DFT results

Task: estimate the HSE06//r²SCAN+rVV10 result for hydroxylated, reconstructed tetragonal SrTiO3(001) with a SrO termination, twofold Sr-bridging OH and lattice OH, following replacement of 0.8 OH per nm² by Cl (lateral cell area of 1.21 nm²).
Answer: vacuum level shift relative to the unmodified surface, referenced to the electrostatic potential deep in the slab 0.73 eV

Task: estimate the RPBE//r²SCAN+rVV10 result for β-Si3N4(0001) precovered with 6.0 F nm⁻² and 6.0 NH nm⁻², with a further 4.0 HF nm⁻² adsorbed (lateral cell area of 1.50 nm²) (remark: a rebuilt layer, which a real surface needn't reach).
Answer: vacuum level shift relative to the unmodified surface, referenced to the electrostatic potential deep in the slab -0.29 eV

Task: estimate the HSE06//r²SCAN+rVV10 result for Si(111) slab with Cl surface coverage of 2.6 atoms per square nanometre, built from the bare (2×2) surface with adatoms and rest atoms (lateral cell area of 1.53 nm²) (remark: a rebuilt layer, which a real surface needn't reach; r2SCAN+rVV10 missed its lab check on level shifts).
Answer: vacuum level shift relative to the unmodified surface, referenced to the electrostatic potential deep in the slab 0.39 eV

Q: What does HSE06//r²SCAN+rVV10 give for Ge(111) with a full top-site Cl termination (one Cl per top Ge atom) after adsorbing 1.6 Cl per nm² (lateral cell area of 1.25 nm²) (remark: a rebuilt layer, which a real surface needn't reach; r2SCAN+rVV10 missed its lab check on level shifts)?
A: The vacuum level shift relative to the unmodified surface, referenced to the electrostatic potential deep in the slab is 0.18 eV.

Q: What does rev-vdW-DF2//r²SCAN+rVV10 give for Br-for-H exchanged 4H-SiC(0001) (3.1 per nm²) starting from one H on every top Si (lateral cell area of 0.98 nm²) (remark: on the hexagonally stacked one of this polytype's two terraces; r2SCAN+rVV10 missed its lab check on level shifts)?
A: The vacuum level shift relative to the unmodified surface, referenced to the electrostatic potential deep in the slab is 0.31 eV.

Task: estimate the HSE06//r²SCAN+rVV10 result for α-quartz SiO2(10-10) with 7.6 vicinal silanols per nm², after replacing 2.3 OH per nm² by F (lateral cell area of 1.31 nm²).
Answer: vacuum level shift relative to the unmodified surface, referenced to the electrostatic potential deep in the slab -0.04 eV

Q: What does rev-vdW-DF2//r²SCAN+rVV10 give for the (001) surface of anatase TiO2, initially clean, following adsorption of 1.6 HF nm⁻² (lateral cell area of 1.28 nm²) (remark: a rebuilt layer, which a real surface needn't reach; the starting surface has a lower form)?
A: The vacuum level shift relative to the unmodified surface, referenced to the electrostatic potential deep in the slab is 0.75 eV.

Q: What does RPBE//r²SCAN+rVV10 give for AlN(0001), with NH2 on three in four of the top Al atoms and NH3 on the rest, after adsorbing 2.0 HCl per nm² (1.00 nm² cell) (remark: a rebuilt layer, which a real surface needn't reach; the polar slab has an unscreened field)?
A: The vacuum level shift relative to the unmodified surface, referenced to the electrostatic potential deep in the slab is 0.72 eV.

Task: estimate the RPBE//r²SCAN+rVV10 result for initially bare α-Al2O3(1-102), after replacing 0.8 O per nm² by S (1.22 nm² cell).
Answer: vacuum level shift relative to the unmodified surface, referenced to the electrostatic potential deep in the slab 0.38 eV

Task: estimate the r²SCAN+rVV10 result for initially bare Si0.5Ge0.5(100), with buckled dimers (p(2×2)), after adsorbing 6.5 HF per nm² (1.23 nm² cell) (remark: a rebuilt layer, which a real surface needn't reach; one random arrangement of the alloy; this method missed its lab check on level shifts).
Answer: vacuum level shift relative to the unmodified surface, referenced to the electrostatic potential deep in the slab 0.53 eV

Q: What does RPBE//r²SCAN+rVV10 give for initially bare MgO(100) with 5.7 × 10¹⁴ O cm⁻² replaced by S (lateral cell area of 1.41 nm²) (remark: a rebuilt layer, which a real surface needn't reach)?
A: The vacuum level shift relative to the unmodified surface, referenced to the electrostatic potential deep in the slab is 2.00 eV.

Task: estimate the r²SCAN+rVV10 result for rearranged fluorinated h-La2O3(0001) (with F) with 3.3 nm⁻² of O each swapped for 2 F (lateral cell area of 1.20 nm²) (remark: a rebuilt layer, which a real surface needn't reach; the slab may be too thin).
Answer: vacuum level shift relative to the unmodified surface, referenced to the electrostatic potential deep in the slab 0.39 eV

Q: What does rev-vdW-DF2//r²SCAN+rVV10 give for GaN(10-10), with one OH on each top Ga and one H on each top N, after replacing 6.1 OH per nm² by Br (0.99 nm² cell)?
A: The vacuum level shift relative to the unmodified surface, referenced to the electrostatic potential deep in the slab is 0.97 eV.

Task: estimate the RPBE//r²SCAN+rVV10 result for hydroxylated m-ZrO2 (001) surface, bridging OH density 7.5 nm⁻², following replacement of 7.5 OH nm⁻² by Cl (lateral cell area of 1.07 nm²).
Answer: vacuum level shift relative to the unmodified surface, referenced to the electrostatic potential deep in the slab 1.04 eV

Q: What does r²SCAN+rVV10 give for initially bare rutile SnO2(110), after replacing 2.3 O per nm² by S (lateral cell area of 1.29 nm²) (remark: sensitive to the slab's thickness)?
A: The vacuum level shift relative to the unmodified surface, referenced to the electrostatic potential deep in the slab is 0.10 eV.

Task: estimate the HSE06//r²SCAN+rVV10 result for the (001) surface of monoclinic WO3, bare at first, after ligand exchange of 3.7 O per nm² at a ratio of 2 F per O (lateral cell area of 1.08 nm²) (remark: a rebuilt layer, which a real surface needn't reach).
Answer: vacuum level shift relative to the unmodified surface, referenced to the electrostatic potential deep in the slab 1.23 eV